Cd on Ti's site in Ti2N (P42/mnm) was studied in r²SCAN (remark: not checked against measurements), where its solution energy (against bulk Cd and bulk Ti) equals 4.18 eV.